| formula | space group | case | functional | E_vac − E_F [eV] |
|---|---|---|---|---|
| HoCuAl(11-21) slab | P-62m | top layer 2 Cu, then 2 Ho | r2SCAN meta-GGA | 3.45 |